Simulation summary

formula	space group	method	DOS within ~0.2 eV of E_F [states/eV per atom]
TaW2S2Se4	P3m1	r2SCAN+D3(BJ)	0.298